Within r2SCAN, CrFe4Pd in F-43m is found to have a permittivity at 633 nm (ε1) of -2.3 and a permittivity at 633 nm (ε2) of 22. Within r2SCAN, Sc4C2SbSe in P-6m2 is found to have an elastic constant (C11) of 217 GPa, an elastic constant (C12) of 68.2 GPa, an elastic constant (C13) of 58.5 GPa, an elastic constant (C33) of 221 GPa and an elastic constant (C44) of 71.3 GPa.